First-principles data

the polar Pca2₁ phase of ZrO2 with 3.12 cat.% Ba and compensating vacancies on 1.56% of O sites ((111) film, equibiaxial strain +1%, one SQS realization, cell contents Zr31BaO63) was studied in r2SCAN+rVV10, where its average QTAIM atomic charge of Ba equals 1.53 e, its average QTAIM atomic charge of Zr equals 2.69 e and its average QTAIM atomic charge of O equals -1.34 e. P42/nmc tetragonal HfO2, Ba on 3.12% of cation sites, compensating O vacancies on 1.56% of O sites (lattice-matched to the polar phase's (111) plane under +1% biaxial strain, own minimum-energy orientation, cation disorder from a single Hf31BaO63 SQS) was studied in r2SCAN+rVV10 (remark: the tetragonal cell is distorted, and is tetragonal only on average), where its average QTAIM atomic charge of Ba equals 1.54 e, its average QTAIM atomic charge of Hf equals 2.73 e and its average QTAIM atomic charge of O equals -1.37 e. Within r2SCAN+rVV10, polar orthorhombic (Pca21) Hf0.5Zr0.5O2 with Ba on 3.12% of the cation sites and compensating vacancies on 1.56% of the O sites ((111) film at 0% biaxial strain, one quasi-random Zr16Hf15BaO63 cell) is found to have an average QTAIM atomic charge of Ba of 1.53 e, an average QTAIM atomic charge of Hf of 2.73 e, an average QTAIM atomic charge of Zr of 2.68 e and an average QTAIM atomic charge of O of -1.35 e.